{"compound": "barium copper niobate", "space_group": "C2/m", "method": "r2SCAN shifted to the HSE06 gap", "refractive index at long wavelengths": 2.06, "electronic permittivity": 4.26, "refractive index at 589 nm": 2.11, "birefringence at long wavelengths": 0.037, "birefringence at 589 nm": 0.041, "Abbe number": 33}
{"compound": "CaCl2·H2O", "space_group": "Pnma", "method": "r2SCAN+rVV10 shifted to the HSE06 gap", "refractive index at long wavelengths": 1.71, "electronic permittivity": 2.93, "refractive index at 589 nm": 1.73, "birefringence at long wavelengths": 0.025, "birefringence at 589 nm": 0.025, "Abbe number": 50}
{"compound": "lutetium orthothiophosphate", "space_group": "P21/c", "method": "r2SCAN+rVV10 shifted to the HSE06 gap", "refractive index at long wavelengths": 2.31, "electronic permittivity": 5.35, "refractive index at 589 nm": 2.41, "birefringence at long wavelengths": 0.147, "birefringence at 589 nm": 0.173, "Abbe number": 19}
{"compound": "CsLiIn2Cl8", "space_group": "R-3", "method": "r2SCAN+rVV10 shifted to the HSE06 gap", "refractive index at long wavelengths": 1.74, "electronic permittivity": 3.04, "refractive index at 589 nm": 1.77, "birefringence at long wavelengths": 0.026, "birefringence at 589 nm": 0.029, "Abbe number": 36}